DFT results

Compound	System	Method	Remark	Result
initially bare rutile GeO2(110), after replacing 1.9 O per nm² by 2 F each	reaction O(surface) + F2(g) → 2 F(surface) + 1/2 O2(g), 1.07 nm² cell	r2SCAN+rVV10	not checked against measurements; sensitive to the slab's thickness	mean ΔE_rxn from zero up to this coverage -4.83 eV
initially bare Si(111), with adatoms and rest atoms (2×2), after adsorbing 3.9 I per nm²	reaction HI(g) → I(surface) + 1/2 H2(g), 1.53 nm² cell	rev-vdW-DF2//r2SCAN+rVV10	r2SCAN+rVV10 missed its lab check on metals; a rebuilt layer, which a real surface needn't reach	mean ΔE_rxn from zero up to this coverage -1.85 eV
initially bare rutile SnO2(110), after replacing 0.8 O per nm² by S	reaction O(surface) + 1/2 S2(g) → S(surface) + 1/2 O2(g), 1.29 nm² cell	HSE06//r2SCAN+rVV10	not checked against measurements; sensitive to the slab's thickness	mean ΔE_rxn from zero up to this coverage 0.92 eV
initially bare α-Al2O3(0001), after replacing 10.2 O per nm² by S	reaction O(surface) + 1/2 S2(g) → S(surface) + 1/2 O2(g), 1.37 nm^2 surface supercell	HSE06//r2SCAN+rVV10	not checked against measurements; a rebuilt layer, which a real surface needn't reach	mean ΔE_rxn from zero up to this coverage 2.38 eV
4H-SiC(11-20), clean before adsorbing 1.9 I nm⁻²	reaction 1/2 I2(g) → I(surface), 1.07 nm^2 surface supercell	r2SCAN+rVV10	this method missed its lab check on metals	mean ΔE_rxn from zero up to this coverage -1.58 eV
Au(100) surface carrying 17.8 adsorbed fluorine atoms per nm², with no termination before adsorption	reaction 1/2 F2(g) → F(surface), 1.34 nm^2 surface supercell	r2SCAN+rVV10	this method missed its lab check; a rebuilt layer, which a real surface needn't reach	mean ΔE_rxn from zero up to this coverage -1.85 eV; coverage-averaged reaction energy, 11.9 nm⁻² → this coverage -1.70 eV
initially unpassivated ZrN(100) with oxygen adsorbed to an areal density of 9.5 atoms/nm²	reaction 1/2 O2(g) → O(surface), 0.84 nm^2 surface supercell	RPBE//r2SCAN+rVV10	not checked against measurements; a rebuilt layer, which a real surface needn't reach; the slab may be too thin	mean ΔE_rxn from zero up to this coverage -3.59 eV; coverage-averaged reaction energy, 7.2 nm⁻² → this coverage -3.20 eV
initially clean Ge(100)-p(2×2) with buckled dimers after adsorption of 7.8 Cl atoms per nm²	reaction Cl(g) → Cl(surface), 1.28 nm^2 surface supercell	rev-vdW-DF2//r2SCAN+rVV10	r2SCAN+rVV10 missed its lab check on metals; a rebuilt layer, which a real surface needn't reach	mean ΔE_rxn from zero up to this coverage -3.18 eV
originally adsorbate-free β-Si3N4(10-10) with 0.8 × 10¹⁴ N atoms/cm² each replaced by 3 Br	reaction N(surface) + 3/2 Br2(g) → 3 Br(surface) + 1/2 N2(g), 1.32 nm^2 surface supercell	RPBE//r2SCAN+rVV10	not checked against measurements; a rebuilt layer, which a real surface needn't reach	mean ΔE_rxn from zero up to this coverage -7.52 eV
W(110) surface carrying 14.2 adsorbed sulfur atoms per nm², with no termination before adsorption	reaction 1/2 S2(g) → S(surface), 0.85 nm^2 surface supercell	RPBE//r2SCAN+rVV10	r2SCAN+rVV10 missed its lab check; a rebuilt layer, which a real surface needn't reach	mean ΔE_rxn from zero up to this coverage -2.05 eV; coverage-averaged reaction energy, 10.6 nm⁻² → this coverage -0.40 eV
rearranged form of fluorinated monoclinic ZrO2(-111), with F, after adsorbing 6.0 HF per nm²	reaction HF(g) → HF(surface, split or whole), 1.33 nm² cell	r2SCAN+rVV10	not checked against measurements; a rebuilt layer, which a real surface needn't reach	coverage-averaged reaction energy, 4.5 nm⁻² → this coverage -1.15 eV
initially clean diamond(100)-(2×1) with symmetric dimers after adsorption of 2.0 Cl atoms per nm²	reaction Cl(g) → Cl(surface), 1.01 nm^2 surface supercell	HSE06//r2SCAN+rVV10	r2SCAN+rVV10 missed its lab check on metals; r2SCAN+rVV10's magnetism here may be an artefact	mean ΔE_rxn from zero up to this coverage -3.36 eV
SrTiO3(001) (tetragonal, SrO-terminated), starting from the bare surface, with 9.9 O per square nanometre exchanged for 2 F apiece	reaction O(surface) + F2(g) → 2 F(surface) + 1/2 O2(g), 1.21 nm^2 surface supercell	r2SCAN+rVV10	not checked against measurements; a rebuilt layer, which a real surface needn't reach	mean ΔE_rxn from zero up to this coverage -5.45 eV
Rh(100) surface carrying 0.9 adsorbed sulfur atoms per nm², with no termination before adsorption	reaction H2S(g) → S(surface) + H2(g), 1.15 nm^2 surface supercell	rev-vdW-DF2//r2SCAN+rVV10	r2SCAN+rVV10 missed its lab check	mean ΔE_rxn from zero up to this coverage -2.91 eV
initially clean monoclinic WO3(001) with 2.8 HCl per nm² adsorbed	reaction HCl(g) → HCl(surface, split or whole), 1.08 nm^2 surface supercell	rev-vdW-DF2//r2SCAN+rVV10	not checked against measurements	mean ΔE_rxn from zero up to this coverage -0.75 eV; coverage-averaged reaction energy, 1.8 nm⁻² → this coverage -0.74 eV
initially unpassivated GaAs(110) with fluorine adsorbed to an areal density of 13.3 atoms/nm²	reaction F(g) → F(surface), 1.35 nm^2 surface supercell	r2SCAN+rVV10	this method missed its lab check on metals; a rebuilt layer, which a real surface needn't reach	mean ΔE_rxn from zero up to this coverage -4.41 eV